At the SevenNet-0 (machine-learned potential) level, ordered Sn0.25Si0.75O2 [No. 5] (+3% uniaxial strain along [010]) shows an energy relative to the unstrained structure of 1.315 meV per atom and a σ_uniaxial (tensile > 0) of 0.719 GPa.